DFT results

Formula	Symmetry	Functional	Remark	Result
La₂AgIn	P4/mmm	r2SCAN meta-GGA	metallic, and in good metals electrons carry most of the heat	bulk over shear modulus 2.85; longitudinal sound speed 3.27 km/s; transverse sound speed 1.60 km/s; mean sound speed 1.80 km/s; Debye temperature 174 K; minimum lattice thermal conductivity 0.38 W/(m K)
Ca₃Zn₄In₂	C2/m	r2SCAN meta-GGA	-	field gradient Vzz (In) 16.0 ×10²¹ V/m²; field gradient's asymmetry (In) 0.17; quadrupole coupling size (In) 298 MHz; highest NQR line (In) 49.5 MHz
Ni₂VGa	I4/mmm	r2SCAN meta-GGA	-	mean Bader charge (Ni) -0.57 e; mean Bader charge (V) 1.08 e; mean Bader charge (Ga) 0.06 e
orthorhombic Sb2Se3	Pnma	r²SCAN+rVV10	-	electrons per atom (filled shells, Sb 5s) 1.9; band centre from the valence band top (filled shells, Sb 5s) -8.76 eV; electrons per atom (filled shells, Sb 5p) 2.6; electrons per atom (filled shells, Se 4p) 4.4; band centre from the valence band top (filled shells, Se 4p) -2.64 eV